First-principles data

compound	symmetry	experimental value	functional	remark	formation energy [eV/atom]
reidite (ZrSiO4)	I41/a, tetragonal	ZrSiO4 (zircon, I41/amd): formation enthalpy -2033.4 kJ/mol	DFT (LDA)	doubtful: it includes the strain energy of another functional's geometry	-3.5